| Crystal | Symmetry | Functional | Magnetization M [Bohr magnetons per atom] |
|---|---|---|---|
| Cr$_2$IrAu$_5$ | I4/mmm, #139 | WC | 0.99 |